DFT results

## NiPtGeSi (P2$_{1}$), (100)-oriented surface, 4.9 Å slab
PBE results
density of states within about 0.2 eV of the Fermi energy: 0.359 states/eV per atom

## ZnCd$_{5}$S$_{5}$Se (P2), Cl incorporated on the S sublattice (site 2 of 3), on 1 of 10 sublattice sites
PBEsol results
ΔE$_{sub}$: 0.65 eV

## calcite CaCO$_{3}$, F incorporated on the O sublattice, on 1 of 24 sublattice sites
PBEsol results
total magnetic moment per cell: 1 μ_B
largest local spin magnetic moment μ$_{spin}$: 0.228 μ_B

## NbZr$_{3}$N$_{4}$ (Cmmm), neutral N vacancy (next to 1 Nb and 5 Zr), 32-atom simulation cell, with respect to the elemental phases
PBEsol results
ΔE$_{f}$: 3.09 eV

## δ-GaSe (P63mc), sheet, 1 layer
r2SCAN+rVV10 results
CBM depth below vacuum: 3.53 eV
observed: GaSe (phase not stated): electron affinity 3.35 eV

## ordered KTa$_{0.5}$Nb$_{0.5}$O$_{3}$ (P4/mmm), Ru incorporated on the Nb sublattice, on 1 of 4 sublattice sites
PBEsol results
calculated width of the largest electronic gap close to E$_{F}$: 0.835 eV
calculated energy gap between occupied and unoccupied states: 0.166 eV
observed: undoped KTa0.5Nb0.5O3 (alloy): band gap 3.6 eV

## Fe$_{2}$Hf (Fd$\bar{3}$m), Zr incorporated on the Hf sublattice, on 1 of 8 sublattice sites
r2SCAN results
density of states within about 0.4 eV of the Fermi energy: 0.475 states/eV per atom
DOS spin polarization near E$_{F}$: -0.05 %
total magnetic moment per cell: 29.35 μ_B
largest local spin magnetic moment μ$_{spin}$: 2.470 μ_B

## Y$_{3}$C$_{2}$I (P$\bar{3}$m1), neutral Y vacancy (6-fold site), 24-atom simulation cell, with respect to the elemental phases
r2SCAN results
ΔE$_{f}$: 7.68 eV